YSF (yttrium fluorosulfide) (Pnma, #62), -3% biaxial strain in the (001) plane, other dimensions held by DFT (r2SCAN) → lowest optical phonon frequency at Γ (imaginary shown as negative) 41.66 cm-1, average high-frequency dielectric constant 4.285, n_avg (long-wavelength limit, mean over directions) 2.070
CaZn2GaSi (I-4m2, #119), on the lattice of CaZn2AlSi by DFT (r2SCAN) → mean nearest-neighbor separation 2.624 Å, Ga-site bond length averaged over the 8 nearest neighbours 2.698 Å
Ti2SiC (P4/mmm), +1% uniaxial strain along [100] by DFT-PBEsol → near-Fermi-level density of states (DOS, window half-width ≈ 0.2 eV) 0.217 states/eV per atom, mean Fermi speed 3.253 10⁵ m/s, elastic strain energy 0.823 meV atom⁻¹, uniaxial stress (+ tensile, − compressive) 2.056 GPa
VPb2I6 (C2/m, #12) by r2SCAN+rVV10 (remark: doubtful) → CBM effective mass 1.57 m_0
Ca3YLu2Ni6 (Cmmm, #65) by DFT (LDA) (remark: doubtful: it includes the strain energy of another functional's geometry) → ΔEf -0.24 eV atom⁻¹
Zr2N (P-3m1, #164) by DFT (r2SCAN) → density 6.623 g/cc, mean nearest-neighbor separation 2.281 Å, lattice parameter a 3.289 Å, c lattice constant 5.257 Å, Zr-site bond length averaged over the 3 nearest neighbours 2.281 Å
GaAlNP (P3m1), +4.5% uniaxial strain along [0001], other dimensions held by DFT (r2SCAN) → elastic strain energy 25.12 meV atom⁻¹, uniaxial stress (+ tensile, − compressive) 11.34 GPa
BiCuO2 (P63/mmc) by DFT (r2SCAN) → calculated bandgap energy 0.62 eV
Zr2TaC3 (P-3m1, #164) by DFT (r2SCAN) → volume 12.4 Å3/atom
CuAu-ordered Ga0.5Al0.5As (P-4m2, #115), -1.5% biaxial strain in the (100) plane by optPBE-vdW → volume 23.4 Å3/atom
GeAsSe (Pnna, #52), +3% biaxial strain in the (001) plane by PET-MAD-S 1.6+D3(BJ) (machine-learned potential) → elastic strain energy 11.97 meV atom⁻¹, mean in-plane stress σ∥ (positive = tensile) 2.412 GPa
L12 Au3Ni (Pm-3m) by hybrid DFT (HSE06) → ΔEf 0.14 eV atom⁻¹